Simulation summary

Q: What does vdW-DF2 give for Al4HfZrC5 (R3m, rhombohedral) (remark: doubtful: it includes the strain energy of another functional's geometry)?
A: The formation energy is -0.58 eV atom⁻¹.

Task: estimate the PET-OMat-S (machine-learned potential) result for RuPt3Ni4Si8 (Pm, monoclinic).
Answer: volume 13.7 Å^3/atom

Q: What does DFT-PBE give for SrMg2N2 (P-3m1) (-1.2% biaxial strain in the (0001) plane)?
A: The static k value is 18.9.

Q: What does HSE06@PBE give for a 2D sheet of WSeTe?
A: The calculated band gap E_g is 1.72 eV.